Calculated properties

Formula & System & Functional & Y-O Wiberg bond order (bond to the leaving group) & Intrinsic atomic orbital charge on the central Y [e] & Intrinsic atomic orbital charge on the leaving O [e] & Y-O Wiberg bond order (forming bond) \\
\hline
the third transition state in the aqueous cleavage of the Y-O bond of Y(OH)F(H2O)-OY(OH)2(H2O) (a cluster model of Y2O3) by HF2⁻ & 3 further explicit waters, etchant at 1 mol/L, a path on which the metal first binds the new group; at this point: Y-O forms and Y-O breaks & ωB97M-V/SMD//B3LYP-D4 & 0.10 & 1.44 & -0.86 & 0.26 \\